Calculated properties

HSE run on rhombohedral terbium(III) oxide (Tb2O3) (space group R-3c, rhombohedral) (remark: 4f levels left out) finished: theoretical direct band gap = 6.07 eV; vs experiment: Tb2O3 (Ia-3): band gap 3.7 eV
HSEsol run on orthorhombic K2NaAlAs2 (space group Ibam, orthorhombic) finished: theoretical direct band gap = 2.10 eV, ρ_calc = 2.90 g/cm³, formation energy ΔE_cp relative to the most competing phases = -59 meV atom⁻¹; vs experiment: density 2.85 g/cm³ (orthorhombic, X-ray density)
HSEsol run on monoclinic CsLiHgCl4 (space group P2, monoclinic) finished: theoretical direct band gap = 4.41 eV, ρ_calc = 3.66 g/cm³, formation energy ΔE_cp relative to the most competing phases = 16 meV atom⁻¹
r²SCAN0 run on MgBe2F6 (space group C2) finished: theoretical direct band gap = 11.16 eV, ρ_calc = 2.26 g/cm³
HSE run on hexagonal lithium manganese borate (LiMnBO3) (space group P-6, hexagonal) finished: theoretical direct band gap = 4.17 eV
r²SCAN+D3 run on triclinic HP2O2F3 (space group P-1, triclinic) finished: theoretical direct band gap = 5.79 eV
HSEsol run on monoclinic NaY2InS4 (space group P2/m, monoclinic) finished: theoretical direct band gap = 1.52 eV, ρ_calc = 3.86 g/cm³, formation energy ΔE_cp relative to the most competing phases = 62 meV atom⁻¹
HSE run on tetragonal Cs3SbF6 (space group I4, tetragonal) finished: theoretical direct band gap = 5.65 eV
r²SCAN run on orthorhombic CdClF (space group Imma, orthorhombic) finished: theoretical direct band gap = 3.85 eV
HSE run on monoclinic Ba3PdSe5 (space group P21/m, monoclinic) finished: theoretical direct band gap = 1.56 eV
PBE0 run on rhombohedral RbTl4F5 (space group R3, rhombohedral) finished: theoretical direct band gap = 5.35 eV, ρ_calc = 5.50 g/cm³
HSE run on hexagonal NaBaYF6 (space group P-62c, hexagonal) finished: theoretical direct band gap = 9.19 eV